DFT results

| Formula | Space group | System | Theory | Remark | log10 of the vacancy concentration per host atom required to trap 50% of the B at 100 °C | log10 of the vacancy concentration per host atom required to trap 50% of the B at 400 °C | log10 of the vacancy concentration per host atom required to trap 50% of the B at 800 °C |
|---|---|---|---|---|---|---|---|
| PtAl2 | Fm-3m | B trapped at a vacancy of Pt | RPBE on rescaled r2SCAN geometries | not checked against measurements; the lowest interstitial has a host atom off its site, which may take a high barrier to reach; in the undisturbed crystal it would dissolve less, bind to vacancies much more strongly and perhaps move faster | -32.1 | -17.7 | -11.0 |
| NbAl3 | I4/mmm | B trapped at a vacancy of Al, the lowest of the inequivalent Al sites | DFT (r2SCAN) | not checked against measurements | -31.2 | -18.0 | -11.9 |